DFT results

Q: What does r²SCAN+rVV10 give for arsenic trisulfide (I2<sub>1</sub>3)?
A: The effective hole mass m<sub>h</sub>* along the direction of smallest mass is 3.25 m_e, the effective hole mass m<sub>h</sub>* along the direction of largest mass is 3.25 m_e, the splitting between the spin-up and spin-down valence band maxima is 0.00 eV and the energy separation to the next band at the valence band maximum is 0.15 eV.

Q: What does r²SCAN+rVV10 give for F6 Ga1 In1 (R-3)?
A: The effective hole mass m<sub>h</sub>* along the direction of smallest mass is 5.82 m_e, the effective hole mass m<sub>h</sub>* along the direction of largest mass is 6.44 m_e, the splitting between the spin-up and spin-down valence band maxima is 0.00 eV and the energy separation to the next band at the valence band maximum is 0.14 eV.